Computed values

[HSE06 on r²SCAN geometries] amorphous InGaZnO4, H atom (neighbours Ga at 1.66 Å (which has 3 O), Zn at 1.96 Å (2 O), Zn at 2.04 Å (4 O); nearest O at 2.66 and 2.67 Å) at an O vacancy holding one H (charge 0; as H on metal; the missing O was bonded to 1 Ga and 2 Zn; nearest metals Zn at 1.9 Å, Ga at 1.9 Å, Zn at 2.2 Å, Ga at 2.8 Å and Zn at 2.9 Å) (remark: a learned potential made the glass; the structure isn't a minimum in HSE06; this form is never the stable one in HSE06): site-projected s spin magnetisation (PAW sphere) = 0.012 electrons